DFT (LDA) run on orthorhombic Ta2O5 (tantalum pentoxide) [#59] (remark: doubtful: it includes the strain energy of another functional's geometry) finished: E_f = -3.2 eV per atom; vs lab value: Ta2O5 (phase not stated): formation enthalpy -486 kcal/mol (298 K)
SCAN run on tetragonal BaPbTi2O6 [#99] (remark: doubtful: it includes the strain energy of another functional's geometry) finished: E_f = -3.0 eV per atom
RPBE+D3 run on orthorhombic Mg2CdO3 [#71] (remark: doubtful: it includes the strain energy of another functional's geometry) finished: E_f = -2.0 eV per atom
DFT (PBE) run on trigonal RuCoPtSi6 [#164], ordering with P-3m1 symmetry, 33% of pairs unlike (remark: doubtful: it includes the strain energy of another functional's geometry) finished: E_f = -0.4 eV per atom
DFT (PBE) run on rhombohedral Al6C3O2 [#166] finished: E_f = -0.7 eV per atom
DFT (LDA) run on monoclinic Pb5SnS3Se3 [#8] finished: E_f = -0.6 eV per atom
DFT (PBE) run on ScTaC2 [P63/mmc] finished: E_f = -0.6 eV per atom
SevenNet-0 (machine-learned potential) run on orthorhombic La2BiAl3O9 [#65] finished: E_f = -2.9 eV per atom
DFT (PBE) run on NaPdNi2Sb2 [Cmmm] finished: E_f = -0.2 eV per atom
revPBE run on trigonal ordered Cd0.5Zn0.5O [#156] finished: E_f = -1.2 eV per atom
DFT (PBE) run on monoclinic Ti2VCN2 [#5], C2-ordered finished: E_f = -1.3 eV per atom
DFT (LDA) run on LiNO3 [R-3c] (remark: doubtful: it includes the strain energy of another functional's geometry) finished: E_f = -1.3 eV per atom; vs lab value: formation enthalpy -482.3 kJ/mol, or -0.9997 eV/atom (trigonal, 298 K)
DFT (PBE) run on monoclinic ordered Hf0.25Zr0.75S2 [#15] finished: E_f = -1.5 eV per atom
DFT (PBEsol) run on tetragonal SrCaPI [#123] finished: E_f = -1.3 eV per atom
DFT (PBE) run on trigonal ordered Ge0.25Si0.75O2 [#143] finished: E_f = -2.5 eV per atom
DFT (PBE) run on hexagonal ZrNi6Ge3Si3 [#187] finished: E_f = -0.4 eV per atom